PaPb3Tl2Se6 in C2/m, monoclinic
functional: r²SCAN+rVV10
net moment: 0.08 μB per atom

CuP3O9 in Cc
functional: r2SCAN meta-GGA
net moment: 0.15 μB per atom

EuOsSi in P4/nmm
functional: r2SCAN meta-GGA
net moment: 2.36 μB per atom

Rb2Rh(CO3)2 in C2/m
functional: r2SCAN meta-GGA
net moment: 0.00 μB per atom

RhZr3Sc3Te2 in P-62m, hexagonal
functional: r2SCAN meta-GGA
net moment: 0.11 μB per atom

NiFeMn2N in P4/mmm, tetragonal
functional: r2SCAN meta-GGA
net moment: 2.12 μB per atom

AuPd3Fe2 in P4/mmm, tetragonal
functional: r2SCAN meta-GGA
net moment: 1.21 μB per atom

Cu5MnSc6 in Immm, orthorhombic
functional: r2SCAN meta-GGA
net moment: 0.00 μB per atom

Ni4Mg9Y11 in Cmmm, orthorhombic
functional: r2SCAN meta-GGA
net moment: 0.05 μB per atom

AuK2Cl4 in P4/mmm, tetragonal
functional: r²SCAN+rVV10
net moment: 0.00 μB per atom

CoZnF6 in P-31c, trigonal
functional: r²SCAN+U
net moment: 0.00 μB per atom

AuLaBa2 in P4mm, tetragonal
functional: r2SCAN meta-GGA
net moment: 0.17 μB per atom